slab model of the monoclinic HfO<sub>2</sub> (001) surface (P21/c, free-standing, 2 cation layers), each surface carrying 2 added H<sub>2</sub>O per 26 Å² by PBEsol on r2SCAN+rVV10 geometries (remark: the same calculation in r2SCAN+rVV10 missed its lab check) → E<sub>surf</sub> (mean of both faces, relative to the crystal and free H2O at 0 K) -0.14 J m⁻², mean H<sub>2</sub>O uptake energy per molecule, relative to the adsorbate-free film (negative if downhill) -1.683 eV
unsupported 8-cation-layer ZrO<sub>2</sub> (101) slab cleaved from the tetragonal P42/nmc phase, bare slab, lateral cell dimensions optimized, areas based on the original cut, indices in the 3.6 × 3.6 × 5.2 Å basis by r2SCAN on r2SCAN+rVV10 geometries (remark: not checked against measurements) → E<sub>surf</sub> (mean of both faces) 1.18 J m⁻², relative energy with the bulk monoclinic (P21/c) phase set to zero 288.1 meV per cation, E(parent bulk) − E(monoclinic P21/c bulk) 79.8 meV per cation, abs. face-to-face vacuum-level offset 0.01 eV
free-standing brookite TiO<sub>2</sub>(001) slab with 6 cation layers, bare slab, lateral cell dimensions optimized, areas based on the original cut, indices in the 9.2 × 5.4 × 5.1 Å basis by r2SCAN+rVV10 (remark: not checked against measurements) → E<sub>surf</sub> (mean of both faces) 1.40 J m⁻², abs. face-to-face vacuum-level offset 0.00 eV
unsupported 6-cation-layer Hf<sub>0.5</sub>Zr<sub>0.5</sub>O<sub>2</sub> (010) slab cleaved from the centrosymmetric orthorhombic Pbcn phase, orientation given in the axes of a 4.9 × 5.7 × 5.2 Å cell, Hf planes alternating with Zr planes, both faces clean by r2SCAN on r2SCAN+rVV10 geometries (remark: not checked against measurements) → E<sub>surf</sub> (mean of both faces) 1.42 J m⁻², relative energy with the bulk monoclinic (P21/c) phase set to zero 489.1 meV per cation, E(parent bulk) − E(monoclinic P21/c bulk) 107.4 meV per cation, abs. face-to-face vacuum-level offset 0.32 eV